Computed values

Formula & Space group & System & experimental value & Method & Remark & Electron affinity [eV] \\
\hline
PbSeO3 & - & sheet & - & PBEsol & - & 2.27 \\
Mg3ZnO4 & P4/mmm & (110) surface, 10.6 Å film & - & HSEsol & - & 1.73 \\
monoclinic calcium metavanadate & C2/m, no. 12 & (0 1 0) surface, 3.7 Å thick film & - & PBEsol & - & 4.74 \\
Ga4AlP5 & R3m & (11-20) surface, 7.7 Å film & - & LDA & - & 4.33 \\
CdZnSe2 & R3m & (11-20) surface, 4.2 Å film & - & rSCAN & - & 3.70 \\
Hg2SeTe & P3m1 & (11-20) surface, 6.6 Å film & - & PBE+D3(BJ) & - & 4.08 \\
TaSeSI2 & - & sheet & - & r2SCAN & - & 3.59 \\
In2TeSe & P63mc & sheet, 2 layers & - & LDA+SOC & doubtful & 4.63 \\
hexagonal aluminum monoxycarbide & P$\bar{6}$m2, no. 187 & (11$\bar{2}$0) surface, 6.9 Å thick film & - & PBE & - & 2.84 \\
trigonal In$_2$GaPAs$_2$ & P3m1, no. 156 & (11$\bar{2}$0) surface, 4.2 Å thick film & - & LDA & - & 3.78 \\
ε-gallium(II) telluride & P$\bar{6}$m2, no. 187 & ultrathin sheet, 3L & - & r²SCAN+rVV10 & - & 4.07 \\
vacancy-ordered double perovskite cesium hexachloroplumbate(IV) & Fm$\bar{3}$m, no. 225 & (1 1 1) surface, 18.8 Å thick film & - & PBE0@PBE & - & 5.03 \\
Si2CN4 & Aea2 & (100) surface, 11.1 Å film & - & PBE0@PBE & - & 1.97 \\
rhombohedral CdBe$_4$S$_3$Se$_2$ & R3m, no. 160 & (11$\bar{2}$0) surface, 3.6 Å thick film & - & PBEsol & - & 3.15 \\
zinc-blende gallium(III) arsenide & - & (1 1 0) surface, 4.1 Å thick film & electron affinity 4.07 eV (single crystal, (110) face, photoelectric threshold minus gap) & PBE & - & 3.74 \\
Bi$_3$SbO$_4$Br$_4$ & - & ultrathin sheet & - & r2SCAN & doubtful & 4.65 \\
In2GaAs2Sb & Imm2 & (010) surface, 19.3 Å film & - & LDA & - & 4.42 \\
tetradymite-type Sb$_2$SeTe$_2$ & - & ultrathin sheet, 1L & - & r²SCAN+D3(BJ) & - & 4.12 \\
rhombohedral ordered Sc$_{0.5}$In$_{0.5}$N & R$\bar{3}$m, no. 166 & (11$\bar{2}$0) surface, 6.5 Å thick film & - & PBEsol & - & 3.98 \\
zinc-blende boron phosphide & - & (1 1 0) surface, 16.0 Å thick film & - & r²SCAN+D3(BJ) & - & 5.06 \\
tetragonal NaAgCl$_2$ & P4/mmm, no. 123 & (1 1 0) surface, 11.0 Å thick film & - & PBE & - & 3.54 \\
HfTiO4 & P21212 & (010) surface, 5.1 Å film & - & HSE06 & - & 3.21 \\
GaAlAsSb & R3m & (11-20) surface, 8.4 Å film & - & PBEsol & - & 4.14 \\
orthorhombic Sr$_3$Fe$_2$O$_5$ & Immm, no. 71 & (0 1 0) surface, 3.8 Å thick film & - & r2SCAN & - & 1.53 \\
Bi$_3$SbS$_6$ & - & ultrathin sheet & - & revTPSS & doubtful & 5.28 \\
monoclinic In$_2$AlPSb$_2$ & Cm, no. 8 & (0 1 0) surface, 4.4 Å thick film & - & HSE06 & - & 3.41 \\
Al4N3F3 & C2 & (100) surface, 4.1 Å film & - & PBE & - & 4.01 \\
Bi2O3 & R-3c & (0001) surface, 9.2 Å film & - & PBE+D3(BJ) & - & 1.87 \\
zinc-blende cadmium telluride & F$\bar{4}$3m, no. 216 & (1 1 0) surface, 7.0 Å thick film & CdTe (F-43m): electron affinity 4.5 eV (300 K) & PBEsol+D3(BJ) & - & 3.71 \\
monoclinic ordered GeS$_{0.5}$Te$_{0.5}$ & Cm, no. 8 & (0 1 0) surface, 10.1 Å thick film & - & revPBE & - & 3.84 \\
rhombohedral ordered InP$_{0.2}$As$_{0.8}$ & R3m, no. 160 & (11$\bar{2}$0) surface, 4.3 Å thick film & - & PBE & - & 3.59 \\
trigonal InGaAlAs$_3$ & P3m1, no. 156 & (11$\bar{2}$0) surface, 8.2 Å thick film & - & LDA & - & 4.26 \\